DFT results

[r2SCAN + spin-orbit coupling] Sr3SbI3 (Pm-3m): valence split off energy = 0.50 eV, valence spin splitting = 0.00 meV, valence spin splitting coefficient α = 0.00 eV Å, conduction split off energy = 0.002 eV, conduction spin splitting = 0.00 meV
[r²SCAN] NbV₃Mo₆ (P1̄): field gradient Vzz (Nb) = 3.96 ×10²¹ V/m², field gradient's asymmetry (Nb) = 0.47, quadrupole coupling size (Nb) = 30.7 MHz, highest NQR line (Nb) = 5.02 MHz
[r²SCAN] Sc₄SnBiO (Cmcm): field gradient Vzz (O) = 3.34 ×10²¹ V/m², field gradient's asymmetry (O) = 0.02, quadrupole coupling size (O) = 2.07 MHz, highest NQR line (O) = 0.619 MHz
[r²SCAN] Pt12ZnSb3 (P4/mmm): absorption of a small sphere in water (400 to 700 nm) = 7.9 μm²/μm³, absorption of a small sphere in water (700 to 1350 nm) = 2.6 μm²/μm³
[r²SCAN] BaIrAl₂ (Cmcm): interband ε2 (0.5 eV) = 47, interband ε2 (0.75 eV) = 39, interband ε2 (1 eV) = 38, interband ε2 (1.25 eV) = 26, interband ε2 (1.5 eV) = 14, interband ε2 (2 eV) = 6.7
[r²SCAN] HfNiBC (P4/nmm): interband ε2 (0.5 eV) = 21, interband ε2 (0.75 eV) = 14, interband ε2 (1 eV) = 21, interband ε2 (1.25 eV) = 26, interband ε2 (1.5 eV) = 24, interband ε2 (2 eV) = 15
[r²SCAN] MnNi₄Ir (Cmmm): net magnetic moment = 1.11 μB per atom
[r2SCAN+rVV10] Ag₃PuBr₇ (Cm): formation energy = -0.90 eV per atom
[r²SCAN] NiAs-type PdTe: reflectance (450 nm) = 62 %, reflectance (550 nm) = 79 %, reflectance (633 nm) = 76 %, reflectance (650 nm) = 75 %
[r2SCAN+rVV10] Rb₂Sc₂PaS₆ (C2/m): energy above hull = 10 meV/atom, cohesive energy = 5.22 eV/atom, density = 3.78 g/cm³, formation energy with spin-orbit coupling = -1.998 eV/atom
[r²SCAN] LuRe₂ (P6₃/mmc): states at the Fermi level per eV per atom of its element (Lu 5d) = 0.36, states at the Fermi level per eV per atom of its element (Lu 4f) = 0.010, states at the Fermi level per eV per atom of its element (Re 5d) = 0.72
[r²SCAN] BaPd₂Ga₂ (C2/c): mean Bader charge (Ba) = 1.31 e, mean Bader charge (Pd) = -0.79 e, mean Bader charge (Ga) = 0.13 e
[r²SCAN] PdScF₆ (P1̄): formation energy = -2.81 eV per atom
[r²SCAN] V₃CoNi₄ (I4/mmm): magnetisation = 0.29 T, spin polarisation at Fermi level = 2 %
[r²SCAN] L11 CoPt (R-3m): reflectance (450 nm) = 64 %, reflectance (550 nm) = 68 %, reflectance (633 nm) = 71 %, reflectance (650 nm) = 70 %
[r²SCAN] PrRh6Ge4 (P-6m2): mean Bader charge (Pr) = 1.64 e, mean Bader charge (Rh) = -0.45 e, mean Bader charge (Ge) = 0.26 e